Computed values

Crystal	Space group	Case	Theory	Resistivity ρ at 300 K [uOhm cm]
Pd2CuIn	P4/mmm	-	GGA-PBEsol	6.8
SrZn	No. 166	-	GGA-PBEsol	34.1
Ba2Al	I4/mmm	-	GGA-PBEsol	38.5
Al₃PdSi₂Y₃	No. 189	-	GGA-PBEsol	48.0
AlCSc₂Zr	No. 123	-	GGA-PBEsol	25.6
Al₂Ni	No. 11	-	GGA-PBEsol	20.4
Sr2AuCu	Fm-3m	-	r²SCAN	15.8
Mo₂WZr	No. 225	-	GGA-PBEsol	6.3
MgTaAu2	I4/mmm	on the lattice of MgTaIr2	GGA-PBEsol	21.8
BaZn	No. 221	-	GGA-PBEsol	23.7
Ti2Ge	P4/nmm	-	r²SCAN	41.3
Al₃Ca₂Zn	No. 166	-	GGA-PBEsol	12.8
HfNi2P2	P-3m1	-	GGA-PBEsol	20.2
LaRu₂Sn₂Sr	No. 99	-	GGA-PBEsol	103.6
Ge₂HfTaV₂	No. 99	-	GGA-PBEsol	25.1
MgRh2B2	I4/mmm	-	GGA-PBEsol	14.6
SrAgZnSi2	I-4m2	-	GGA-PBEsol	13.8
IrRh	No. 187	-	GGA-PBEsol	9.2
Zr4C3N	Pm-3m	-	r²SCAN	17.6
NbNiGe	P63mc	-	r²SCAN	45.7
CHfNTi	No. 187	-	r²SCAN	43.8
HfRuTi₂	No. 123	-	r²SCAN	30.2
CuRuSi₂Sr₂	No. 115	-	GGA-PBEsol	33.1
AsAu₂Ba₂Sn	No. 187	-	r²SCAN	111.0